DFT-PBEsol predicts that Ag2ZnSiSe2Te2 (C2) (-1% uniaxial strain along [100]) has a strain-induced change in total energy of 0.357 meV/atom and a stress along the uniaxial loading direction (positive for tension) of -0.388 GPa.

DFT-PBEsol gives Pd5Co3 (P4/mmm) ((001) plane strained biaxially by +1.5%) a strain-induced change in total energy of 4.524 meV/atom and a mean in-plane stress (negative in compression) of 3.356 GPa.

PET-OMat-S (machine-learned potential) gives ordered Mg0.25Cd0.75O (Pmmm) ((001) plane strained biaxially by +1.5%) a strain-induced change in total energy of 3.518 meV/atom and a mean in-plane stress (negative in compression) of 2.921 GPa.

PET-OMat-S (machine-learned potential) gives CoLa2SiGe (Cm) (uniaxial [100] strain of -1.6%) a strain-induced change in total energy of 1.506 meV/atom and a stress along the uniaxial loading direction (positive for tension) of -1.304 GPa.